First-principles data

## monoclinic indium monoselenide (No. 12)
rev-vdW-DF2 results
volume: 27.3 Å^3/atom

## orthorhombic FeSrOTe (No. 63)
PBE results
magnetization M: 0.78 μB per atom